First-principles data

Crystal, Space group, Theory, Result
PrPS, Pnma, r2SCAN, "RMS atomic displacement (Pr, a axis, 298 K) 0.073 angstrom; r.m.s. amplitude of vibration of praseodymium parallel to the b axis at 298 K 0.071 angstrom; square root of the c-axis mean-square displacement (MSD) of Pr at 298 K 0.084 angstrom; RMS atomic displacement (P, a axis, 298 K) 0.087 angstrom; r.m.s. amplitude of vibration of phosphorus parallel to the b axis at 298 K 0.085 angstrom; square root of the c-axis mean-square displacement (MSD) of P at 298 K 0.086 angstrom"
Cr3ScMg2S8, R-3m, HSE06, high-frequency dielectric constant 6.24; refr. index 2.50; birefringence Δn 0.090; reflectance in the transparent region below the gap 0.183; clamped-ion polarisability 41.5 Å³ per formula unit